Computed values

compound, space group, method, band gap calculated with the LAK functional [eV]
In3VO6 (indium vanadium oxide), R-3, LAK, 0.24